Formula, System, Theory, Remark, "Binding energy of the Ir 4f7/2 photoemission line (zero at the Fermi level, calibrated using one measured line) [eV]", XPS chemical shift of Ir 4f7/2 from the substrate component [eV]
uncovered (111) face of iridium, "surface Ir atom (bonded to 9 Ir, and to W of the adsorbate; 0.3 Å above the adsorbate-free surface's top heavy atom) beside the adsorbed product of the step WF5* → WF4* + F* (earlier: WF6 dissociates at its bond to F), adsorbate coverage of 0.98 per nm²", RPBE ΔSCF on r²SCAN+rVV10 geometries, "its lab check passed, but had no case like this; the product may have lower forms", 60.91, 0.10